Computed values

PBE0-D3(BJ)//ωB97X-D3(BJ) run on the gas-phase dissociative ionization e⁻ + Si2H5(NiPr2) → SiH3SiH2N(CH(CH3)2)CHCH3⁺ + CH3 + 2 e⁻, parent molecule: (diisopropylamino)disilane (remark: not checked against measurements) finished: 0 K thermochemical threshold energy = 8.40 eV
rev-vdW-DF2//r2SCAN+rVV10 run on W (110), bare, reaction Mo(cht)(CO)3 → Mo(cht)(CO)2* + CO* (Mo(cht)(CO)3 = tricarbonyl(cycloheptatriene)molybdenum) at a full inhibitor layer of 3-hexyne (bound by hexyne → C6H9* + ½ H2; 3.4 per nm²), less one molecule per cell,, 1.48 nm² supercell (remark: not checked against measurements; from a constrained structure, not a true saddle; the top may be a constrained point on the way into the layer) finished: transition-state level, with the zero of energy at the separated reactants = -0.01 eV, ΔETS = ETS(with inhibitor) − ETS(without inhibitor), best site on each surface = 5.21 eV
r2SCAN with semicore states run on amorphous In-Ga-Zn-O (In:Ga:Zn = 1:2:1), In atom (bonded to 5 O at 2.08 to 2.20 Å), defect-free, melt-quenched sample 3 (remark: such values missed their lab check, which had only other elements; a learned potential made the glass; the sign means little, as η is near 1) finished: ¹¹⁵In quadrupolar coupling constant C_Q = 199 MHz
DFT (r2SCAN) run on ferroelectric orthorhombic HfO2, tantalum on the hafnium site (Ta_{Hf}) (remark: the spin is unsure) finished: μ_Ta in the PAW sphere at defect charge state q = -1 = 1.25 μ_B
ωB97M-V//ωB97X-D3(BJ) run on unimolecular gas-phase decomposition of GeH2(OH2) to GeH2 + H2O (remark: not checked against measurements) finished: BDE(0 K) = 0.48 eV
rev-vdW-DF2 run on MoF adsorbed on Mo(321) with an F precoverage of 5.4 nm⁻², surface cell area 1.11 nm² (remark: this method missed its lab check on clean surfaces; the layer rearranges into a higher form than its reference, and a lower one may exist) finished: formation energy relative to Mo(s), HF(g) and H2(g) = -0.49 eV, shift in adsorption energy vs. the clean surface (positive if weaker) = 0.69 eV
r2SCAN-D4//ωB97X-D3(BJ) run on gas-phase ion-pair formation e⁻ + AlMe(SH) → Al(SH)⁺ + CH3⁻ + e⁻ (remark: not checked against measurements) finished: 0 K thermochemical threshold energy = 10.30 eV
transition-state theory on optB88-vdW//r2SCAN+rVV10 run on amorphous SiO2 with 4.1 OH per nm², H2O adsorbed on a full inhibitor layer of acetic acid (bound by AcOH + OH* → C2H3O2* + H2O; 3.4 per nm²), 1.45 nm² cell, gas at 10 Pa (remark: r2SCAN+rVV10 missed its lab check on layers' densities and losses; one patch of a glass that a learned potential made; the slab has a lower form) finished: log10 θ_mol,eq (fractional, non-reactive) at 250 °C = -6.6